DFT results

LDA predicts that MgHfNi₄ (F4̄3m, #216) has an E_f of -0.5 eV per atom.
PBEsol gives Fe₂Pd₂Al (R3̄m, #166) a magnetic moment per atom of 1.1 μB per atom.
PBEsol gives In₂Te (R3̄m, #166) (at 8 GPa) a V/N of 25 Å³ per atom.
LDA gives L10 TiIr (remark: without LO-TO splitting) a highest Γ-point phonon frequency of 205 1/cm.